| Formula | System | Theory | Mean Ba charge state from Bader partitioning, positive for electron loss [e] | Mean Hf charge state from Bader partitioning, positive for electron loss [e] | Mean Zr charge state from Bader partitioning, positive for electron loss [e] | Mean O charge state from Bader partitioning, positive for electron loss [e] |
|---|---|---|---|---|---|---|
| Ba:Hf$_{0.5}$Zr$_{0.5}$O$_2$ in the antipolar Pbca phase, 6.25 cation% Ba, with compensating V_O on 3.12% of O sites | 0% biaxial strain relative to the polar phase's (001) plane, lowest-energy orientation for this phase, one Hf$_{15}$Zr$_{15}$Ba$_2$O$_{62}$ SQS cell | r2SCAN+rVV10 | 1.54 | 2.72 | 2.68 | -1.35 |